Calculated properties

r2SCAN+rVV10 with HSE06 band edges run on Fd-3m MgAl2O4(110) on P-4m2 AlGaAs2(112) [zincblende (110)] finished: valence band offset (MgAl₂O₄ relative to AlGaAs₂) = -3.91 eV, conduction band offset (MgAl₂O₄ relative to AlGaAs₂) = 1.61 eV
r2SCAN+rVV10 with HSE06 band edges run on SnO(001) [P4/nmm]/CuGaSe₂(110) [I4̄2d] finished: valence band offset (SnO relative to CuGaSe₂) = 0.310 eV, conduction band offset (SnO relative to CuGaSe₂) = -0.812 eV
r2SCAN+rVV10 with HSE06 band edges run on I4/mmm Cs2HgO2(001) on Fm-3m LiF(100) finished: valence band offset (Cs₂HgO₂ relative to LiF) = 3.83 eV, conduction band offset (Cs₂HgO₂ relative to LiF) = -4.61 eV
r2SCAN+rVV10 with HSE06 band edges run on P42/mnm MgF2(100) on Fm-3m HfO2(111) finished: valence band offset (MgF₂ relative to HfO₂) = -3.06 eV, conduction band offset (MgF₂ relative to HfO₂) = 1.14 eV
r2SCAN+rVV10 with HSE06 band edges run on Ar(110) [Fm3̄m]/BaSb₂O₆(101̄1) [P3̄1m] finished: valence band offset (Ar relative to BaSb₂O₆) = -2.56 eV, conduction band offset (Ar relative to BaSb₂O₆) = 2.99 eV
r2SCAN+rVV10 with HSE06 band edges run on Ga₂O₃(011̄2) [R3̄c]/SrCu₂O₂(100) [I4₁/amd] finished: valence band offset (Ga₂O₃ relative to SrCu₂O₂) = -2.01 eV, conduction band offset (Ga₂O₃ relative to SrCu₂O₂) = -0.468 eV
r2SCAN+rVV10 with HSE06 band edges run on Fm-3m CrN(100) on P212121 BaSiO3(001) finished: valence band offset (CrN relative to BaSiO₃) = 3.18 eV, conduction band offset (CrN relative to BaSiO₃) = -1.66 eV
r2SCAN+rVV10 with HSE06 band edges run on CaF₂(111) [Fm3̄m]/MgAl₂C₂(101̄1) [P3̄m1], fit 2 finished: valence band offset (CaF₂ relative to MgAl₂C₂) = -6.90 eV, conduction band offset (CaF₂ relative to MgAl₂C₂) = 0.0682 eV
r2SCAN+rVV10 with HSE06 band edges run on I-42d CuAlSe2(110) on P-4m2 AlGaAs2(100) [zincblende (110)] finished: valence band offset (CuAlSe₂ relative to AlGaAs₂) = -0.548 eV, conduction band offset (CuAlSe₂ relative to AlGaAs₂) = 0.0115 eV
r2SCAN+rVV10 with HSE06 band edges run on Fm-3m NaCl(100) on R-3m RbYS2(11-20), fit 2 finished: valence band offset (NaCl relative to RbYS₂) = -2.39 eV, conduction band offset (NaCl relative to RbYS₂) = 1.07 eV
r2SCAN+rVV10 with HSE06 band edges run on F-43m CdTe(100) on P21/c ZrO2(11-1) finished: valence band offset (CdTe relative to ZrO₂) = 3.17 eV, conduction band offset (CdTe relative to ZrO₂) = -0.738 eV
r2SCAN+rVV10 with HSE06 band edges run on RbCaF₃(100) [Pm3̄m]/ZnIn₂Te₄(100) [I4̄] finished: valence band offset (RbCaF₃ relative to ZnIn₂Te₄) = -2.54 eV, conduction band offset (RbCaF₃ relative to ZnIn₂Te₄) = 4.73 eV
r2SCAN+rVV10 with HSE06 band edges run on Fm-3m CdO(100) on Pmc21 ScAlN2(010) [wurtzite (10-10)] finished: valence band offset (CdO relative to ScAlN₂) = -0.914 eV, conduction band offset (CdO relative to ScAlN₂) = -4.25 eV
r2SCAN+rVV10 with HSE06 band edges run on CaZrO₃(100) [Pnma]/PbTiO₃(110) [Pm3̄m], fit 2 finished: valence band offset (CaZrO₃ relative to PbTiO₃) = -1.18 eV, conduction band offset (CaZrO₃ relative to PbTiO₃) = 1.75 eV
r2SCAN+rVV10 with HSE06 band edges run on NaI(100) [Fm3̄m]/RbN₃(112) [I4/mcm], fit 4 finished: valence band offset (NaI relative to RbN₃) = 0.164 eV, conduction band offset (NaI relative to RbN₃) = -0.927 eV
r2SCAN+rVV10 with HSE06 band edges run on KMgF₃(100) [Pm3̄m]/SrHfO₃(010) [Pnma] finished: valence band offset (KMgF₃ relative to SrHfO₃) = -3.54 eV, conduction band offset (KMgF₃ relative to SrHfO₃) = 0.517 eV